DFT results

1. orthorhombic Co3Ni2Ag3 in No. 65: N12 (remark: doubtful: the cell and its end members may not have kept one structure) ΔH_mix relative to Ni5Ag3 (Cmmm) and Co5Ag3 (Cmmm) 22.26 meV per atom
2. orthorhombic Co4NiAg3 in No. 65: PET-OMat-S (machine-learned potential) (remark: doubtful: the cell and its end members may not have kept one structure) ΔH_mix relative to Ni5Ag3 (Cmmm) and Co5Ag3 (Cmmm) 21.75 meV per atom